{"compound": "hexagonal lanthanum sesquioxide", "space_group": "P-3m1", "system": "Ni(La), charge -2, spin 1/2, about C1 symmetry, nucleus: La with 7 O at 2.37 to 2.72 Å and 1 Ni at 3.02 Å, 3.02 Å from the atom with the most spin", "method": "DD-PBE0 on HSE06 geometries", "remark": "hardly checked against measurements for such a metal; the isotropic part lacks core polarization", "A_iso(¹³⁹La) [MHz]": -5.50, "axial component T of the ¹³⁹La A-tensor (A∥ = a_iso + 2T) [MHz]": -0.64}
{"compound": "baddeleyite (zirconium(IV) oxide)", "system": "(La(Zr) + N(O)) complex, charge -1, spin 1/2, on the O site with 4 Zr at a mean 2.21 Å, about C1 symmetry, nucleus: La with 6 O at 2.24 to 2.46 Å and 1 N at 2.44 Å, part of the defect, 2.44 Å from the atom with the most spin", "method": "r2SCAN on HSE06 geometries", "remark": "this charge is never the stable one; the isotropic part lacks core polarization", "A_iso(¹³⁹La) [MHz]": 186, "axial component T of the ¹³⁹La A-tensor (A∥ = a_iso + 2T) [MHz]": 72.2}
{"compound": "HfZrO4", "space_group": "Pc", "system": "La on Hf's site next to Mg on Hf's site, polar orthorhombic phase, Hf and Zr in alternate (001) planes, charge 0, spin 1/2, about C1 symmetry, nucleus: La with 8 O at 2.20 to 2.98 Å, part of the defect, 4.46 Å from the atom with the most spin", "method": "r2SCAN on HSE06 geometries", "remark": "a lower, rearranged state exists; the isotropic part lacks core polarization", "A_iso(¹³⁹La) [MHz]": 0.62, "axial component T of the ¹³⁹La A-tensor (A∥ = a_iso + 2T) [MHz]": 0.72}
{"compound": "monoclinic HfO2", "space_group": "P21/c", "system": "La on Hf's site next to Nb on Hf's site, charge +2, spin 1, about C1 symmetry, nucleus: La with 7 O at 2.31 to 2.43 Å, part of the defect, 4.3 Å from the atom with the most spin", "method": "HSE", "remark": "the isotropic part lacks core polarization", "A_iso(¹³⁹La) [MHz]": 67.2, "axial component T of the ¹³⁹La A-tensor (A∥ = a_iso + 2T) [MHz]": 17.6}